DFT results

tetragonal HfGe5N8 (No. 82) | MS-PBEl | electron effective mass m*: 0.22 m₀